DFT results

Compound; Symmetry; Case; Method; Lowest static phonon frequency in the supercell at 800 K (SCPH, machine-learned potential) [cm^-1]; Lowest cell-doubling ω_static (SCPH, 800 K, MLIP) [cm^-1]; Static frequency of the lowest-lying zone-centre optic mode at 800 K by SCPH with a machine-learning interatomic potential [cm^-1]; Anharmonicity measure σ including zero-point motion at 800 K from SCPH with a machine-learned potential; Volume at 800 K from SCPH with a machine-learned potential [Å3/atom]; MLIP-based SCPH lattice vibrational free energy at 800 K [meV atom⁻¹]
Ti4GeN2; Cmcm, #63; temperature: 800; PET-MAD, anharmonic (SCPH), on a structure that the potential relaxed and DFT didn't; 91; 102; 113; 0.24; 12.58; -131.4